DFT results

Al<sub>2</sub>NiV<sub>2</sub>B<sub>2</sub> (space group Cmmm, orthorhombic) / DFT (PBEsol) / formation energy -0.66 eV/atom
LaLuGeN2O2 (space group P3m1) / DFT (r2SCAN) / volume 16.6 Å³/atom
CdGaCsCl<sub>6</sub> (space group P312, trigonal) / DFT (PBEsol) / mean electron effective mass 0.68 m_e
Y4BiTe3 (space group Fmmm) / PET-MAD-S 1.6 (machine-learned potential) / volume 29.8 Å³/atom
GaIn<sub>3</sub>Se<sub>3</sub>S (space group Cm, monoclinic), under biaxial strain of +2% in the (100) plane / DFT (PBEsol) / computed smallest direct gap 0.218 eV
C<sub>6</sub>H<sub>10</sub>O<sub>3</sub> (space group P3<sub>2</sub>, trigonal), at a pressure of 2 GPa / GW (G₀W₀@HSE06) / computed smallest direct gap 8.447 eV
Cu<sub>2</sub>Pt<sub>9</sub>Cr (space group P4/mmm, tetragonal) / DFT (r2SCAN) / density of states within about 0.4 eV of the Fermi level 0.923 states/eV per atom / spin polarisation near the Fermi level 16.39 % / largest spin moment on one atom 3.154 μB
Pb<sub>2</sub>NiSr (space group Cmcm, orthorhombic) / DFT (r2SCAN) / density of states within about 0.2 eV of the Fermi level 0.581 states/eV per atom
As<sub>4</sub>S<sub>3</sub>Te<sub>3</sub> (space group Cm, monoclinic) / DFT (LDA) (remark: doubtful: it includes the strain energy of another functional's geometry) / formation energy -0.10 eV/atom
Ag<sub>5</sub>MgSr (space group I-4m2, tetragonal) / DFT (r2SCAN) / computed band gap 0.00 eV
Zn<sub>3</sub>Hg<sub>2</sub>PbSe<sub>6</sub> (space group Pmm2, orthorhombic) / hybrid DFT (HSE06) / density 6.421 g/cm³ / mean distance to the nearest neighbour 2.572 Å / lattice constant a 4.206 Å / lattice constant b 4.213 Å / lattice constant c 18.66 Å / mean distance from the Pb site to its 4 nearest neighbours 2.930 Å
CoZnTe<sub>2</sub> (space group P-4m2, tetragonal) / rVV10 / net magnetic moment 0.00 μB/atom